Computed values

Task: estimate the RPBE ΔSCF on r2SCAN+rVV10 geometries result for an O atom (in MoO2; bonded to Mo, and to Rh of the surface) of the adsorbed product of the step MoO2Cl* → MoO2* + Cl* (earlier: MoO2Cl2 dissociates at its bond to Cl) on clean (111) surface of rhodium (θ = 1.01 nm⁻²) (remark: not checked against measurements; the product may have lower forms).
Answer: core-level O 1s binding-energy shift (relative to O bonded to Mo in gaseous MoO2Cl2, after adding the adsorbate-free surface's work function) -3.80 eV

Task: estimate the r2SCAN+rVV10 result for 2,2,6,6-tetramethyl-3,5-heptanedione (enol) adsorbed on Si(100)-(2×1), with one Cl on each dimer atom (coverage 0.42 per nm², intact).
Answer: deformation energy of the surface 0.01 eV, deformation energy of the adsorbate 0.02 eV, interaction energy of the deformed adsorbate and surface -0.57 eV and nonlocal dispersion term of the adsorption energy -0.41 eV

Task: estimate the HSE06 on r2SCAN geometries result for InGaZnO4 (R3m) with Hf on 25% of the Zn sites (3.1×10²¹ cm⁻³) (crystal with Ga and Zn in separate layers, periodic array of neutral dopants, at the undoped r2SCAN lattice, no spin-orbit coupling) (remark: this method missed its lab check).
Answer: optical effective mass along c (undoped host with as many electrons in rigid bands) 1.05 m_e and optical effective mass perpendicular to c (undoped host with as many electrons in rigid bands) 0.673 m_e

Task: estimate the r2SCAN result for an O atom (neighbours Ga at 1.83 Å (which has 4 O), Zn at 2.03 Å (4 O), In at 2.08 Å (4 O); 2.61 Å from the defect) at interstitial H (charge -1; as H on metal; nearest metals Zn at 1.7 Å, In at 2.1 Å, Zn at 2.9 Å, In at 2.9 Å and Ga at 3.3 Å) in low-density non-crystalline InGaZnO4 (mass density 4.75 g/cm³) (remark: not checked against measurements; a learned potential made the glass; usually not the lowest form at this charge; without the cell's charged background, about 0.2 eV higher per unit of positive charge; with the core hole its sign may differ).
Answer: initial-state O 1s binding-energy shift (relative to its element's mean in the defect-free film) -0.58 eV and initial-state O 1s binding-energy shift (relative to the same atom without the defect) -1.12 eV

Q: What does r2SCAN+rVV10 give for pristine InP(110) after adsorption of 6.1 HBr/nm² (cell area 1.47 nm²) (remark: a rebuilt layer, which a real surface needn't reach)?
A: The mean Bader charge (added H bonded to 1 P) is -0.45 e and the mean H-P bond length (added H bonded to 1 P) is 1.411 Å.

Q: What does rev-vdW-DF2//r2SCAN+rVV10 give for the reaction AlCH3(g) → AlCH3* (adsorption of a growth species) on clean AlN(0001) surface with aluminum adatoms in a (2×2) arrangement (surface supercell of 1.00 nm²) (remark: not checked against measurements)?
A: The adsorption energy (negative if bound) is -2.75 eV.

Task: estimate the ωB97M-V/SMD//B3LYP-D4 result for the third transition state in the aqueous cleavage of the Si-N bond of SiH(NH2)2-NHSiH3 (a cluster model of hydrogen-rich nitride or polysilazane) by acid hydrolysis with H3O⁺ (3 further explicit waters, etchant at 1 mol/L, associative path; at this point: 2 H transfers).
Answer: Si-N Wiberg bond order (bond to the leaving group) 0.76, intrinsic atomic orbital charge on the central Si 1.52 e and intrinsic atomic orbital charge on the leaving N -1.18 e

Task: estimate the scalar-relativistic r2SCAN result for an isolated system of two neutral bismuth atoms (lowest-energy electronic solution found, interaction potential in units of the bare nucleus–nucleus Coulomb energy) (remark: not checked against measurements; lacks spin-orbit coupling, which matters here).
Answer: screening function (2 Å apart) 0.000101, screening function (2.2 Å apart) 6.75e-06, screening function (2.4 Å apart) -3.96e-05 and screening function (2.6 Å apart) -5.66e-05

Q: What does scalar-relativistic r2SCAN give for a free pair of neutral chromium and xenon atoms (lowest electronic state identified)?
A: The highest occupied orbital energy (2.2 Å apart) is -3.13 eV, the highest occupied orbital energy (2.4 Å apart) is -3.28 eV, the highest occupied orbital energy (2.6 Å apart) is -3.42 eV, the highest occupied orbital energy (2.8 Å apart) is -3.55 eV, the highest occupied orbital energy (3 Å apart) is -3.64 eV and the highest occupied orbital energy (3.25 Å apart) is -3.70 eV.

Q: What does RPBE//rev-vdW-DF2 give for the reaction cyclo[CCHCHCHCH]* → cyclo[CCCHCHCH]* + H* on Si-terminated ZrSi2(021) (axes c < a < b)?
A: The activation barrier from the adsorbed reactant is 0.87 eV.

Task: estimate the rev-vdW-DF2 result for AlCl/W(110) (A = 1.14 nm²).
Answer: work function (0.9 per nm²) 5.43 eV, mean Bader charge per adsorbate (0.9 per nm²) 0.53 e, work function (7.0 per nm²) 5.26 eV, mean Bader charge per adsorbate (7.0 per nm²) 0.53 e, work function (8.8 per nm²) 5.09 eV and mean Bader charge per adsorbate (8.8 per nm²) 0.53 e

Q: What does ωB97X-D3(BJ) give for gaseous ReO(NH2) (name: amidooxorhenium)?
A: The Hirshfeld charge on the Re atom is 0.31 e, the Hirshfeld charge on the O atom is -0.29 e, the Hirshfeld charge on the amido ligand is -0.02 e, the Hirshfeld spin population on the Re atom is 1.90, the Hirshfeld spin population on the O atom is 0.03 and the Hirshfeld spin population on the amido ligand is 0.07.